crystal	system	method	remark	outward kinetic energy of escaped nitrogen (estimated, 20.71 eV recoil) [eV]
unsupported ML h-BN	recoil ejection of N from the surface, N on top of the slab, bound to the surface by 3 N-B bonds, kicked 25° off the outward normal along a random unobstructed azimuth, 4.06 nm² lateral cell, 0 K	r2SCAN molecular dynamics	not checked against measurements	1.41